Task: estimate the HSE06 result for ZnPd₂Co in P4mm, tetragonal.
Answer: magnetic moment 0.61 μ_B/atom

Task: estimate the LDA result for PtCo₆Ge₄ in P3m1, trigonal (+1.5% (0001) biaxial strain).
Answer: magnetic moment 0.27 μ_B/atom

Task: estimate the WC result for Mn₂Ge in P6₃/mmc, hexagonal (-3% strain applied along the [0001] axis).
Answer: magnetic moment 1.21 μ_B/atom

Q: What does HSE06 give for AuRh₆Co in P4/mmm, tetragonal (remark: not the ground state)?
A: The magnetic moment is 0.02 μ_B/atom.

Task: estimate the OFR2 result for Eu2O2Se in P-3m1.
Answer: magnetic moment 2.40 μ_B/atom

Task: estimate the TM result for Ir₃FeHf₂ in Cmmm, orthorhombic.
Answer: magnetic moment 0.46 μ_B/atom

Task: estimate the PBEsol result for Co₆NiMn₅ in Cmmm, orthorhombic.
Answer: magnetic moment 1.79 μ_B/atom

Task: estimate the WC result for Pd₂FeTi in I4/mmm, tetragonal (remark: doubtful).
Answer: magnetic moment 0.59 μ_B/atom

Task: estimate the HSE06 result for PtCoMg₄Ba₂ in Pm, monoclinic.
Answer: magnetic moment 0.21 μ_B/atom

Task: estimate the HSE06 result for FePd4Au in Pmmm (spins parallel).
Answer: magnetic moment 0.73 μ_B/atom

Q: What does PBEsol give for InAl₂Ru₅ in Cmmm, orthorhombic?
A: The magnetic moment is 0.25 μ_B/atom.

As measured, unstrained NiCoFeMn (fcc, Fm-3m) has a saturation moment per atom of 0.19 μB (as-cast, not at 0 K).
Task: estimate the PBEsol result for NiCoFeMn in R3m, rhombohedral (+1.5% (0001) biaxial strain).
Answer: magnetic moment 0.88 μ_B/atom

Task: estimate the r2SCAN result for Fe2CoPt in I4/mmm.
Answer: magnetic moment 1.97 μ_B/atom

Task: estimate the PBEsol result for CoPd2Ni6 in C2/m.
Answer: magnetic moment 0.72 μ_B/atom

Q: What does r2SCAN give for Ni₇FeB₄ in Cmm2, orthorhombic?
A: The magnetic moment is 0.24 μ_B/atom.

Task: estimate the PBEsol result for UCu2P2O10 in C2/m (+3% biaxial strain in the (010) plane, other dimensions held).
Answer: magnetic moment 0.00 μ_B/atom

Task: estimate the PBEsol result for Ru₂Y₂O₇ in Fd3̄m, cubic.
Answer: magnetic moment 0.07 μ_B/atom

Q: What does AM05 give for Rh₃Mn₂Sb in P3̄m1, trigonal (-3% (0001) biaxial strain)?
A: The magnetic moment is 1.52 μ_B/atom.

Task: estimate the HSE06 result for Cu₂PuSi₂ in I4/mmm, tetragonal.
Answer: magnetic moment 0.00 μ_B/atom

Task: estimate the r2SCAN result for PtFe6Ni7 in P4/mmm (at 1.5 GPa).
Answer: magnetic moment 1.59 μ_B/atom

Task: estimate the HSE06 result for Ir₂Ca₃O₆ in R3̄c, rhombohedral (keeping the Ca₃Co₂O₆ lattice).
Answer: magnetic moment 0.00 μ_B/atom

Task: estimate the HSE06 result for CoPtFe6 in P-6m2 (remark: not the ground state).
Answer: magnetic moment 2.56 μ_B/atom

Q: What does sX-LDA give for HfPtVS6 in P312 (on the lattice of HfZrVS6)?
A: The magnetic moment is 0.17 μ_B/atom.

Q: What does PBEsol+SOC give for VBaO₂H in P4/mmm, tetragonal?
A: The magnetic moment is 0.37 μ_B/atom.